DFT results

Within rev-vdW-DF2//r²SCAN+rVV10, the reaction SiH2(g) + Cl* → SiH2Cl* (insertion in a surface bond) at a surface Si atom that is rebonded to a step on Cl-terminated Si(001)-(2×1) with rebonded SB steps (cell cross-section 4.73 nm² parallel to the surface) (remark: not checked against measurements; a structure isn't fully relaxed) is found to have an adsorption energy before reaction (negative if bound) of -1.71 eV and a reaction energy (from the separated reactants to the product, at the best site found) of -2.80 eV. Within ωB97M-V//r²SCAN+rVV10 with a CCSD(T) cluster correction, the etch step (*O)3SiF + HF(g) → (*O)2SiF2 + *OH (HF breaking the Si-O back bond) on amorphous SiO₂ surface with an OH density of 4.1 nm⁻² (bonded neighbors of one Si in the initial state: F (1.59 Å), O (1.60 Å), O (1.63 Å), O (1.63 Å), lateral cell area 1.45 nm²) (remark: not checked against measurements; one patch of a glass that a learned potential made; one site of one small amorphous model; the reference surface relaxed to a lower form; the surface is metastable, as it has a lower form) is found to have an adsorption energy before reaction (negative if bound) of -0.49 eV and a reaction energy (from the separated reactants to the product) of -1.06 eV.